Calculated properties

elemental silicon (Si), Bi–Si defect pair (Bi_Si–Siᵢ), total spin moment of 0 μB in the +1 charge state and 1 μB in the 0 charge state, with a metastable structure in the +1 charge state by r2SCAN (remark: it has rearranged away from the named sites) => mass-weighted displacement ΔQ between the charge states (+1/0) 1.45 amu^½ Å, largest displacement of an atom between the charge states (+1/0) 0.08 Å
4H-SiC [P63mc], B on C's site next to a vacancy of Si, on the hexagonal site of Si and the quasi-cubic site of C, net spin 1 μB at charge 0 and 2 μB at charge -1, in a metastable form at charge 0 by r2SCAN (remark: the same atoms are lower as another defect; may be a broken-symmetry spin state) => mass-weighted displacement ΔQ between the charge states (0/-1) 0.77 amu^½ Å, largest displacement of an atom between the charge states (0/-1) 0.14 Å
alpha-aluminium oxide, Hf–H defect pair (Hf_Al–Hᵢ), spin-polarized, total moment 1 μB at charge state +1 and 0 μB at charge state 0 by HISS (remark: one charge is never the lowest (negative U)) => mass-weighted displacement ΔQ between the charge states (+1/0) 2.32 amu^½ Å, largest displacement of an atom between the charge states (+1/0) 0.23 Å
zincblende boron nitride, B-on-N antisite (B_N), spin-polarized, total moment 1 μB at charge state -1 and 0 μB at charge state -2 by DD-r2SCAN => mass-weighted displacement ΔQ between the charge states (-1/-2) 0.60 amu^½ Å, largest displacement of an atom between the charge states (-1/-2) 0.09 Å
polar orthorhombic hafnium dioxide [Pca2₁, #29], C-on-O substitution (C_O), O site, CN = 3 (Hf), d_avg = 2.10 Å, M = 0 μB (q = 0), 1 μB (q = -1), metastable at q = -1 by HSE06 => mass-weighted displacement ΔQ between the charge states (0/-1) 5.91 amu^½ Å, largest displacement of an atom between the charge states (0/-1) 0.63 Å
α-quartz silicon dioxide, Hf–Na defect pair (Hf_Si–Naᵢ), spin-polarized, total moment 0 μB at charge state +1 and 1 μB at charge state 0 by r2SCAN (remark: one charge is never the lowest (negative U)) => mass-weighted displacement ΔQ between the charge states (+1/0) 4.51 amu^½ Å, largest displacement of an atom between the charge states (+1/0) 0.39 Å